Simulation summary

compound; space group; system; theory; computed smallest valence-to-conduction band gap at the same k-point [eV]
LuScO3; Pnma; (100) surface, 5.6 Å film; HSE12; 4.659
Sn5MgTe6; C2/m; (010) surface, thickness t = 19.8 Å; HSE06; 0.688